First-principles data

crystal	space group	system	functional	remark	result
Ba₄Cl₄ISb	Cm	-	GGA-PBEsol	doubtful	harmonic mean of the directional hole effective masses 1.679 m_0
C₆PbSi₃	Cm	at 10 GPa	r²SCAN	-	average volume per atom 10.2 Å³/atom
Ga4PNAs2	Pm	-	HSE06	-	energy of mixing ΔE_mix (reference states: Ga₂NAs and Ga₂PAs, both in space group Pmc21) 58.49 meV atom⁻¹
MoTaWZr	F4̄3m	-	LDA	-	average volume per atom 16.7 Å³/atom
In₄P₃Sb	Cm	-	r²SCAN	-	ΔEf -0.29 eV/atom
MgSe₂Zn	P4̄m2	at 3 GPa	SCAN+rVV10	-	average volume per atom 23.0 Å³/atom
CaMo₂O₄	I4₁/amd	+3.6% uniaxial strain along [100], other dimensions held	HSE06	-	min. optical phonon freq. at Γ (imag. as negative) -88.93 1/cm
Mo₃Nb₂Zr	P4/mmm	-	r2SCAN+SOC	-	average volume per atom 17.3 Å³/atom